First-principles data

DFT-PBEsol run on GeHf₂SiSb₂ (P-4m2) finished: product of resistivity and electron mean free path in the ab plane = 13.62 10⁻¹⁶ Ω m², ρλ along the c-axis = 46.23 10⁻¹⁶ Ω m², Poisson's ratio (Voigt–Reuss–Hill average) = 0.198, longitudinal sound velocity v_l (polycrystalline) = 4.869 km s⁻¹, S-wave velocity of the polycrystalline material = 2.987 km s⁻¹, Debye temperature (elastic) = 362.9 K
DFT (LDA) run on Ca₆Te₂S₃Se (C2) finished: computed band-gap energy = 1.60 eV
DFT-PBEsol run on Cu₃Sn₂ (C2/m) finished: formation energy from the elements = 0.10 eV atom⁻¹
HSEsol run on Mg₂Sc₆O (Fm-3m) finished: average volume per atom = 20.4 Å³ per atom
r2SCAN+rVV10 run on HfTe₂ (hafnium(IV) telluride) (P6₃mc), biaxially strained by +2% in the (0001) plane finished: a-axis lattice constant = 4.051 angstrom, lattice constant c = 13.61 angstrom, D_calc = 7.449 g cm⁻³, mean NN distance = 2.897 angstrom, shortest center-to-vertex distance in the Hf coordination polyhedron = 2.896 angstrom, longest Hf bond length in the first coordination shell = 2.901 angstrom
DFT-r2SCAN run on Ni₂CoGa (F-43m) finished: average volume per atom = 11.3 Å³ per atom
DFT-PBEsol run on KN₃ (potassium azide) (R-3m) finished: Debye temperature (elastic) = 208.9 K
DFT-r2SCAN run on Cu₅Sb (C2/m) finished: formation energy from the elements = 0.11 eV atom⁻¹